DFT results

With a mean-field microkinetic model on RPBE//rev-vdW-DF2 (worse than guessing on published processes), we obtain for Mo(110) surface under thermal ALD of Mo with MoOF$_4$, NH$_3$ and H$_2$ supplied in turn (doses: 10 Pa for 2 s then 100 Pa for 10 s then 100 Pa for 10 s, with 5 s purges) (remark: this model missed its lab check; saturation is unsure, as dense layers rebuild the surface; self-limited growth) a net areal density of Mo atoms added per cycle at 300 °C of 0.79 atoms/nm².